First-principles data

Compound & Symmetry & Case & experiment & Functional & Remark & Result \\
\hline
R-Nb2O5 & C2/m & -2% biaxial strain in the (010) plane & unstrained Nb2O5 (orthorhombic, Pbam): band gap = 3.5 eV & LAK & - & calculated direct gap E_g,dir 3.478 eV \\
Ta5Co4Mo & P4/mmm & - & - & PBEsol & - & DOS within ~0.2 eV of E_F 1.074 states/eV per atom \\
BiTlSeTe & P6̄m2 & - & - & PET-OMat-S (machine-learned potential) & - & B_0 31 GPa \\
Ag2CoSnS4 & I-4 & - & - & HSE06 & doubtful & hole conductivity effective mass (directional harmonic mean) 0.909 m_0 \\